First-principles data

monoclinic SnZrSSe3 (Cm), niobium incorporated on the zirconium sublattice (NbZr) (site 2 of 2), 1 in 6
functional: PBE+D3(BJ)
substitution energy: 1.94 eV

rhombohedral Al5BN6 (R3), germanium incorporated on the boron sublattice (GeB), 1 in 4
functional: DFT-r2SCAN
substitution energy: 3.26 eV

trigonal PtK2Si2 (P-3m1), (11-20) face, 5.7 Å film
functional: DFT-r2SCAN
E_vac − E_CBM: 2.50 eV

tetragonal Ga6InAlAs8 (I-42m)
functional: PET-MAD-S 1.6 (machine-learned potential)
cell volume per atom: 23.5 Å³/atom

monoclinic RuHfSr2O6 (C2/m), nitrogen incorporated on the oxygen sublattice (NO) (5-fold site), 16.7% N
functional: DFT-r2SCAN
N(E) within ~0.4 eV of EF: 0.154 states/eV per atom
near-EF spin polarization: 57.48 %
net spin magnetization integrated over the cell: 2.916 μB
largest atomic spin magnetic moment: 1.724 μB

trigonal NbSi2C3 (P3m1), neutral silicon on the niobium site (SiNb), 24-atom cell, from the pure elements
functional: DFT-PBE
ΔEf: -0.32 eV

TaNbAsP (Imm2)
functional: DFT-r2SCAN
N(E) within ~0.2 eV of EF: 0.157 states/eV per atom
mean Fermi velocity ⟨vF⟩: 3.502 10⁵ m/s

Al5As2PSb2 (C2)
functional: WC
remark: doubtful: it includes the strain energy of another functional's geometry
formation energy referenced to the C2 phases of Al5As3Sb2 and Al5P3Sb2: 0.573 meV atom⁻¹